Calculated properties

an adatom of Zr on free-standing monolayer 2H-MoS2 was studied in r2SCAN+rVV10+SOC (remark: such values missed their lab check), where its (+2/+1) double donor level above the valence band equals 0.16 eV, its (+2/+1) double donor level below the conduction band equals 1.57 eV and its (+2/+1) charge transition level relative to the vacuum level equals -5.97 eV.

The B$_\text{Hf}$ defect in ferroelectric orthorhombic HfO$_2$ was studied in r2SCAN with HSE06 band edges (remark: the carriers may be the host's own; a charge may not be stable; the host's gap may be too narrow; the carriers probably lie mostly on the host's atoms; this method missed its lab check), where its (+3/+2) triple donor level above the valence band equals 0.56 eV, its (+3/+2) triple donor level below the conduction band equals 5.52 eV, its (+2/+1) double donor level above the valence band equals 0.68 eV and its (+2/+1) double donor level below the conduction band equals 5.40 eV.

Sn on P's site in zinc-blende GaP (F-43m) was studied in G₀W₀@r2SCAN + r2SCAN relaxation energies (remark: not converged with the cell's size; not checked against measurements), where its (+1/0) donor level above the valence band equals 0.38 eV and its (0/−1) acceptor level above the valence band equals 0.74 eV. In experiments on GaP (zincblende, F-43m), the defect level below the conduction band is 65 meV (for Sn, donor).

The Pt$_\text{Si}$ defect in beta-Si$_3$N$_4$ (M$_{tot}$ = 1 μ_B at q = -1, M$_{tot}$ = 0 μ_B at q = -2) was studied in HSE06 hybrid DFT (remark: the spin is unsure), where its (−1/−2) double acceptor level above the valence band equals 3.22 eV and its (−1/−2) double acceptor level below the conduction band equals 2.55 eV.

As on Si's site in ZrSiO4 (I41/amd) was studied in G₀W₀@r2SCAN + r2SCAN relaxation energies (remark: the host's gap may be too narrow; a doubtful quasiparticle; not converged with the cell's size; not checked against measurements), where its (+1/−1) transition level above the valence band equals 4.77 eV.

The Cl$_\text{N}$ defect in cubic BN (F$\bar{4}$3m, No. 216) was studied in HSE06 hybrid DFT (remark: the host's gap may be too narrow), where its (+2/+1) double donor level above the valence band equals 4.51 eV, its (+2/+1) double donor level below the conduction band equals 1.28 eV, its (+1/0) donor level above the valence band equals 5.06 eV and its (+1/0) donor level below the conduction band equals 0.73 eV.

Within dielectric-dependent range-separated hybrid r2SCAN, 1T-PtS$_2$ (monolayer, free-standing), defect: H adatom (remark: such values missed their lab check) is found to have a (+1/0) donor level above the valence band of 1.51 eV, a (+1/0) donor level below the conduction band of 1.65 eV, a (+1/0) charge transition level relative to the vacuum level of -5.76 eV, a (0/−1) acceptor level above the valence band of 2.41 eV, a (0/−1) acceptor level below the conduction band of 0.75 eV and a (0/-1) charge transition level relative to the vacuum level of -4.86 eV.

Within HSE06 hybrid DFT, the v$_\text{O}$ defect in monoclinic ordered Hf$_{0.5}$Zr$_{0.5}$O$_2$ (Pc, No. 7) (O site, 2 Hf + 2 Zr neighbours at a mean 2.19 Å, net moment 1 μB at charge -1 and 0 μB at charge -2) is found to have a (−1/−2) double acceptor level above the valence band of 5.29 eV and a (−1/−2) double acceptor level below the conduction band of 0.33 eV.

Within r2SCAN meta-GGA, a nearest-neighbor Ge$_\text{Zr}$–v$_\text{O}$ pair in baddeleyite (ZrO$_2$) (global-minimum configuration found for each charge state) (remark: not checked against measurements) is found to have a (0/−1) acceptor level above the valence band of 3.35 eV, a pressure coefficient of the (0/-1) transition level relative to the valence band maximum of 12 meV/GPa and a pressure coefficient of the depth of the (0/-1) charge transition level below the conduction band edge of -11 meV/GPa.

Within HSE06 hybrid DFT, substitutional N at the O site in a-InGaZnO with In:Ga:Zn = 5:1:6 (at an O position whose bonds measured 1.90 and 1.93 Å to Zn and 2.09 Å to In before the defect was introduced) (remark: a learned potential made the glass; not checked against measurements, and a related check on crystals missed; one site in one model) is found to have a (+1/−1) transition level above the valence band of 1.57 eV.

The Hf$_\text{Al}$ defect in AlAs was studied in DD-RSH-CAM (remark: spin-orbit coupling matters here, and is left out; less sure for a partly filled d or f shell; this method missed its lab check), where its (+1/0) donor level above the valence band equals 1.85 eV and its (+1/0) donor level below the conduction band equals 0.38 eV.

N_O in low-density a-InGaZnO$_4$ (4.75 g/cm³) (at an O position whose bonds measured 1.86 and 1.89 Å to Ga and 2.23 Å to In before the defect was introduced) was studied in HSE06 hybrid DFT (remark: a learned potential made the glass; not checked against measurements, and a related check on crystals missed; one site in one model; includes a lasting rearrangement of the glass), where its (+1/−1) transition level above the valence band equals 1.75 eV.

an isolated Pt adatom on a free-standing β-As monolayer was studied in HSE06 hybrid DFT (remark: depends on the cell's size; such values missed their lab check), where its (−1/−2) double acceptor level above the valence band equals 2.60 eV, its (−1/−2) double acceptor level below the conduction band equals -0.33 eV and its (-1/-2) charge transition level relative to the vacuum level equals -3.26 eV.

The La$_\text{C}$ defect in 3C-SiC (F$\bar{4}$3m, No. 216) was studied in HSE06 hybrid DFT (remark: a less sure level; less sure for a partly filled d or f shell; a charge may not be stable; an unsure finite-size correction; not checked against measurements), where its (+5/+4) transition level above the valence band equals 0.04 eV and its (+5/+4) transition level below the conduction band equals 2.19 eV.

The Mo$_\text{Ta}$ defect in B-Ta$_2$O$_5$ (C2/c, No. 15) was studied in DD-RSH-CAM (remark: not converged with the cell's size; less sure for a partly filled d or f shell; a charge may not be stable), where its (−2/−3) triple acceptor level above the valence band equals 5.37 eV and its (−2/−3) triple acceptor level below the conduction band equals 0.28 eV.

Within HSE06 on r2SCAN geometries, Sb dissolved interstitially in a-SiCN:H with 39% H (mean over the most stable site of each cell) (remark: not checked against measurements; the glass is a bond-switching model; inside a band) is found to have a (+3/+2) triple donor level above the valence band of -0.20 eV.

Within r2SCAN+rVV10, Re on Hf's site beside a vacancy of S in free-standing monolayer 1T-HfS2 (remark: such values missed their lab check) is found to have a (+2/+1) double donor level above the valence band of 0.60 eV, a (+2/+1) double donor level below the conduction band of 1.03 eV, a (+2/+1) charge transition level relative to the vacuum level of -6.11 eV, a (+1/0) donor level above the valence band of 0.94 eV, a (+1/0) donor level below the conduction band of 0.69 eV and a (+1/0) charge transition level relative to the vacuum level of -5.77 eV.

Within HSE06 hybrid DFT, interstitial C in cubic Sc2O3 (Ia-3) (remark: a lower state may be missing; the host's gap may be too narrow; this method missed its lab check) is found to have a (+4/+2) transition level above the valence band of 2.76 eV, a (+4/+2) transition level below the conduction band of 2.95 eV, a (+2/+1) double donor level above the valence band of 3.35 eV, a (+2/+1) double donor level below the conduction band of 2.36 eV, a (+1/0) donor level above the valence band of 3.82 eV and a (+1/0) donor level below the conduction band of 1.90 eV.

Within r2SCAN+rVV10+SOC, Bi substituting for W in free-standing monolayer 2H-WS$_2$ (remark: such values missed their lab check) is found to have a (−1/−2) double acceptor level above the valence band of 2.10 eV, a (−1/−2) double acceptor level below the conduction band of -0.39 eV and a (-1/-2) charge transition level relative to the vacuum level of -3.62 eV.

N_O in amorphous In-Zn oxide (In:Zn = 2:1) (In–O bond distances of 2.09, 2.09 and 2.12 Å at this oxygen site before the defect is introduced) was studied in HSE06 hybrid DFT (remark: a learned potential made the glass; not checked against measurements, and a related check on crystals missed; one site in one model; includes a lasting rearrangement of the glass), where its (+1/−1) transition level above the valence band equals 1.90 eV.

The As$_\text{Al}$ defect in monoclinic Al$_7$BN$_8$ (Cm, No. 8) (ordered alloy, Wyckoff position 4b, coordinated by 4 N at an average distance of 1.90 Å) was studied in DD-RSH-CAM, where its (+2/0) transition level above the valence band equals 3.85 eV, its (+2/0) transition level below the conduction band equals 2.07 eV, its (0/−2) transition level above the valence band equals 4.80 eV and its (0/−2) transition level below the conduction band equals 1.11 eV.

N on O's site in amorphous In-Ga-Zn oxide (In:Ga:Zn = 1:1:4) (at an O site originally bonded to Ga at 1.82 Å, Zn at 1.89 Å, Zn at 1.92 Å) was studied in HSE06 hybrid DFT (remark: a learned potential made the glass; not checked against measurements, and a related check on crystals missed; one site in one model), where its (+1/−1) transition level above the valence band equals 1.61 eV.

N on Te's site in free-standing monolayer 2H-WTe2 was studied in r2SCAN+rVV10 (remark: such values missed their lab check), where its (+1/0) donor level above the valence band equals -0.22 eV, its (+1/0) donor level below the conduction band equals 1.39 eV, its (+1/0) charge transition level relative to the vacuum level equals -5.10 eV, its (0/−1) acceptor level above the valence band equals 0.52 eV, its (0/−1) acceptor level below the conduction band equals 0.65 eV and its (0/-1) charge transition level relative to the vacuum level equals -4.35 eV.

substitutional B on the Sn site in freestanding 1T-SnS$_2$ monolayer was studied in r2SCAN+rVV10+SOC (remark: such values missed their lab check), where its (+1/−1) transition level above the valence band equals 1.27 eV, its (+1/−1) transition level below the conduction band equals 0.68 eV and its (+1/-1) charge transition level relative to the vacuum level equals -5.84 eV.